Calculated properties

1. Nb2Au, film with its surfaces parallel to the (100) planes, thickness ~8 Å, Ta replacing the outermost Nb atoms: hybrid DFT (HSE06) calculated bandgap energy 0.0 eV
2. MgZrRhGa in F-43m, No. 216: hybrid DFT (HSE06) calculated bandgap energy 0.0 eV
3. Ca5ZnPb3 in P63/mcm, No. 193, (10-10) face, t_film = 8.1 Å: hybrid DFT (HSE06) calculated bandgap energy 0.0 eV
4. Cs2Ti2Te3Se in P1: hybrid DFT (HSE06) calculated bandgap energy 1.9 eV